Simulation summary

Vacancy-mediated migration of Os in AlSc (Pm3̄m, No. 221) (substitutional on the Al site, paired with V_Al) was studied in r²SCAN (remark: not checked against measurements), where its solute–vacancy binding enthalpy at 0 K (positive when the pair is bound) equals 0.16 eV.
An O atom (bonded to 1 In, 1 Ga and 2 Zn; 2.99 Å from the defect) at interstitial H (charge +1; as a hydroxyl; nearest metals Zn at 2.4 Å, Zn at 2.4 Å, Zn at 2.5 Å, In at 2.7 Å and Zn at 2.8 Å) in amorphous InGaZnO_x (In/Ga/Zn molar ratio 1/1/2) was studied in HSE06 on r²SCAN geometries (remark: such values missed their lab check; a learned potential made the glass; includes a lasting rearrangement of the glass; the sign means little, as η is near 1), where its ¹⁷O C_Q equals 1.58 MHz.
Li interstitial migration in ZrB₂ (P6/mmm, No. 191) was studied in r²SCAN, where its Bader charge on Li at the saddle point equals 0.74 e, its transition-state lithium magnetic moment equals 0 μB, its saddle-point relaxation volume equals 9.1 Å3, its shortest Li-Zr interatomic distance at the saddle point equals 1.91 Å and its shortest Li-B interatomic distance at the saddle point equals 2.03 Å.
a polar o-phase (Pca21) ZrO₂ (010) film with 6 layers of metal ions and vacuum on both sides (polar axis c, 2×1 cell, bare, doped with 2 N for O and 1 O vacancy per 54 Å² cell, dopants in the outermost cation layer) was studied in PBEsol on r²SCAN+rVV10 geometries (remark: the same calculation in r2SCAN+rVV10 missed its lab check; includes a rearrangement of a face with the dopants in the middle), where its segregation energy relative to the middle of the film (negative if favorable) equals -0.057 eV per N.
Within r²SCAN+rVV10, the reaction H2S(g) → S(surface) + H2(g) on W(110) + 7.1 S/nm² (adsorbed on the bare surface) (0.85 nm² surface cell) (remark: this method missed its lab check) is found to have a cumulative average reaction energy up to this coverage, starting from zero of -3.08 eV.
Within r²SCAN on HSE06 geometries, the Fe–Be complex (Fe_Ga–Beᵢ) in hexagonal GaN (charge +1, spin 2, about Cs symmetry, nucleus: N with 1 Be at 1.65 Å, 3 Ga at 1.98 to 2.03 Å and 1 Fe at 2.19 Å, 2.19 Å from the atom with the most spin, mean of 2 alike) (remark: in a test radical the isotropic part was over 25% off the all-electron value) is found to have an isotropic part of the nitrogen-14 hyperfine tensor of 5.08 MHz and a nitrogen-14 anisotropic hyperfine parameter (A∥ − a)/2 of 0.85 MHz.
Within r²SCAN, an O atom (bonded to 3 In and 1 Ga; 2.64 Å from the defect) at two interstitial H from a split H2 (charge 0; as one H on metal and a hydroxyl; the metals nearest to either H are In at 1.9 Å, In at 2.4 Å, Ga at 2.4 Å, In at 2.5 Å and In at 2.9 Å) in amorphous In-Ga oxide (In:Ga = 3:1) (remark: such values missed their lab check; a learned potential made the glass) is found to have a ¹⁷O C_Q of -2.72 MHz and an electric field gradient asymmetry parameter of 0.74.
Within r²SCAN ΔSCF, an O atom (neighbours Ga at 1.90 Å (which has 4 O), Zn at 2.01 Å (4 O), Zn at 2.06 Å (4 O), Zn at 2.12 Å (4 O)) in amorphous Ga-Zn-O with Ga:Zn = 1:1 (quenched structure 8, no defects) (remark: not checked against measurements; a learned potential made the glass) is found to have an O 1s core-level binding energy shift relative to the O average in the defect-free film of 0.31 eV.
The 14 non-hydroxyl O atoms (those within 4 Å of the defect) at an O vacancy holding two H (charge +2; as one H on metal and a hydroxyl; the missing O was bonded to 4 Zn; nearest metals Zn at 1.9 Å, Zn at 1.9 Å, Zn at 2.3 Å, Zn at 2.9 Å and Zn at 3.1 Å) in amorphous Ga-Zn-O with Ga:Zn = 1:5 was studied in r²SCAN (remark: not checked against measurements; a learned potential made the glass; without the cell's charged background, about 0.2 eV higher per unit of positive charge), where its mean O 1s binding energy shift in the initial-state approximation, relative to the same atoms without the defect equals 0.17 eV.
Within HSE, interstitial H near the interface of SiO2 on the polar faces of Al0.25Ga0.75N (2.4 Å into the amorphous SiO2 from interface 1, the metal face, (0001), of Al0.25Ga0.75N against SiO2, bonded to 1 O at charge +1, bonded to 1 Al + 1 Si at charge -1) (remark: one site in one model; its depth differs with its charge; this method missed its lab check) is found to have a (+1/-1) charge transition level above the VBM of Al₀.₂₅Ga₀.₇₅N of 2.82 eV, a (+1/-1) charge transition level below the CBM of Al₀.₂₅Ga₀.₇₅N of 0.90 eV, a (+1/-1) charge transition level above the VBM of amorphous SiO₂ of 3.83 eV and a trap depth below the conduction band of amorphous SiO₂, +1/-1 transition of 3.65 eV.
interstitial O near the interface of amorphous HfO2 on amorphous InGa3Zn2O8 (0.7 Å into the amorphous HfO2 from interface 1, bonded to 2 O at charge +2, bonded to 2 Hf + 2 Zn at charge -2, Fermi level at the VBM of amorphous InGa3Zn2O8, against O2 molecules) was studied in HISS (remark: one site in one model; includes a wider rearrangement of the stack; not checked against measurements), where its formation energy of the -1 charge state equals 3.41 eV and its formation energy of the -2 charge state equals 5.48 eV.
Within r²SCAN+rVV10//rev-vdW-DF2, Hf(NH₃)F₃(a) → Hf(NH₂)F₃(a) + H(a) on HfN(100)-Hf/N (remark: this method puts whole depositions too far uphill) is found to have a ΔE of reaction with adsorbates at infinite separation of -1.74 eV.